DFT results

According to M06-2X, GaAl$_{6}$As$_{7}$ in R3m, no. 160 has a calculated band gap of 4.06 eV. When unstrained BN (hexagonal, P63/mmc) is measured, the band gap is 5.9 eV. According to B3LYP, BN in Fmm2, no. 42 (under +2.25% shear between [001] and [100]) has a calculated band gap of 5.10 eV. At the rSCAN level, Cd$_{3}$HgSTe$_{3}$ in P3m1, no. 156 shows a calculated band gap of 0.21 eV. According to PBEsol+DMFT, Ba$_{2}$RuH$_{6}$ in Fm-3m, no. 225 has a calculated band gap of 2.18 eV.